Computed values

Task: estimate the PET-OMat-S (machine-learned potential) result for BaTiNiAs2 (I-4m2).
Answer: bulk modulus 60 GPa

Task: estimate the PBEsol result for yttrium-site zirconium (Zr_Y) in LaYOs4 (F-43m, No. 216) (1-in-4 replacement).
Answer: energy of substitution 0.06 eV

Q: What does r2SCAN+D3(BJ)-ATM give for a neutral nitrogen-site vacancy (V_N) (site 5 of 8) in GaAl4B3N8 (Cm, No. 8) (periodic cell with 48 atoms)?
A: The net magnetic moment of the simulation cell (spin only) is 1 μ_B and the maximum site-projected spin moment is 0.059 μ_B.

Task: estimate the HSE06 result for NaLiMn2Cl6 (R3) (remark: doubtful: it includes the strain energy of another functional's geometry).
Answer: heat of formation -1.73 eV atom⁻¹

Task: estimate the r2SCAN result for silicon-site arsenic (As_Si) in cubic antiperovskite Ca3SiO (1-in-7 replacement).
Answer: lattice parameter a 4.690 Å, average distance from the dopant site to its 12 nearest neighbors 3.349 Å and change in cell volume per atom -0.386 %

Q: What does LDA give for a (11-20)-oriented surface of ZrNiAuAl (P-3m1, No. 164) (10.6 Å thin film)?
A: The average DOS within approximately ±0.2 eV of the Fermi level is 0.657 states/eV per atom.

Q: What does PBEsol give for a (11-20)-oriented surface of InGaTe (P3m1, No. 156) (8.3 Å thin film)?
A: The average DOS within approximately ±0.2 eV of the Fermi level is 0.291 states/eV per atom.

Task: estimate the r2SCAN result for a neutral gallium-on-manganese antisite defect (Ga_Mn) in TaMn4Ga (F-43m, No. 216) (relative to the pure elements, supercell of 24 atoms) (remark: doubtful).
Answer: formation enthalpy -0.63 eV

Q: What does HSE06 give for a neutral germanium-on-tungsten antisite defect (Ge_W) (next to 3 Ge and 7 Si) in W3Mo2GeSi9 (Fmm2, No. 42) (relative to the pure elements, supercell of 45 atoms) (remark: doubtful: it includes the strain energy of another functional's geometry)?
A: The formation enthalpy is 5.80 eV.

Q: What does MACE-MPA-0 (machine-learned potential) give for RuCu (P-6m2, No. 187)?
A: The volume is 13.2 A^3/atom.

Q: What does r2SCAN+rVV10 give for a nanosheet of WMoS3Se (C2/m, No. 12) (3 monolayers)?
A: The directional harmonic mean hole mass ⟨1/mh*⟩⁻¹ is 0.831 mₑ.

Task: estimate the PBEsol result for vanadium-site tantalum (Ta_V) in β-copper(II) orthovanadate (1-in-4 replacement) (remark: not the ground state).
Answer: energy of substitution -0.84 eV

Q: What does PBEsol give for a neutral tantalum-site vacancy (V_Ta) (next to 3 C and 3 N) in Ta5C2N3 (P-6m2, No. 187) (periodic cell with 40 atoms)?
A: The average DOS within approximately ±0.4 eV of the Fermi level is 0.397 states/eV per atom.

Q: What does SevenNet-l3i5 (machine-learned potential) give for a neutral tin-on-calcium antisite defect (Sn_Ca) (site 1 of 3) in Ca5Au2Sn (Fmmm, No. 69) (relative to the pure elements, supercell of 32 atoms)?
A: The formation enthalpy is 0.27 eV.

Q: What does MACE-MPA-0 (machine-learned potential) give for Pt2Co3Cu3 (C222)?
A: The heat of formation is 0.00 eV atom⁻¹.

Task: estimate the HSE06 result for Ca6LaTe8 (I4/mmm, No. 139).
Answer: average DOS within approximately ±0.4 eV of the Fermi level 0.348 states/eV per atom